Computed values

Crystal  Space group  System  Method  Remark  Result
Ta₃WS₈  Ama2, no. 40  -  r²SCAN+rVV10  the magnetic order is undecided  largest local moment 0.30 Bohr magnetons; μ_0M_s 0.00 T; magnitude of the spin polarisation of the Fermi-level density of states 18 %; E(lowest non-FM order) − E(FM) -1 meV per magnetic atom
FeRuGe₃(001) surface  P-4c2, no. 116  -  r2SCAN meta-GGA  -  specific surface energy 1.55 J m-2
Sr₃Cd₂As₂S₂  R-3m, no. 166  -  r2SCAN meta-GGA  -  optical dielectric constant calculated with r2SCAN 7.04
Sr₃As₂S₆  C2/c, no. 15  -  HSE06 hybrid DFT  -  calculated electronic band gap 1.89 eV
Li4BiNb3O12  R3  -  r2SCAN meta-GGA  -  G-modulus 74 GPa; Young's modulus 184 GPa
Fe₄GaPb  Amm2, no. 38  -  r2SCAN meta-GGA  -  calculated density 8.50 g cm⁻³; cohesive energy Ec 3.89 eV/atom; total density of states (TDOS) at EF 0.604 per eV per atom
CdAl₂Te₄  Pmn2₁, no. 31  carriers: holes  HSE06 hybrid DFT  -  smallest eigenvalue of the HSE06 hole effective mass tensor 0.23 m₀; mh* in the heaviest direction (HSE06) 1.15 m₀; assured m*_DOS,h (HSE06) 0.52 m₀; valence-band Nv*K* at the HSE06 level 1.1; assured Nv*K* for holes (HSE06) 1.1; minimum vertical separation between the two highest valence bands near the VBM (HSE06) 0.24 eV
Hf₃NiAu₂Al₂Sn  Imm2, no. 44  -  DFT (PBEsol)  -  bulk modulus B 134 GPa